Ti2CN(11-20) surface (R-3m), 7.5 Å slab by r²SCAN → surface formation energy 3.4 J m-2
MgMnGe (P4/nmm), (100) surface, 3.9 Å film by PBE → total magnetic moment per atom 1.1 Bohr magnetons per atom
cubic Ag2O(111) surface (Pn-3m), 5.4 Å slab by LDA → valence band maximum below the vacuum level 5.8 eV
Hf2S (P63/mmc), (10-10) surface, 11.7 Å film by PBE → mean density of states in a window of roughly ±0.2 eV centred on EF 0.744 states/eV per atom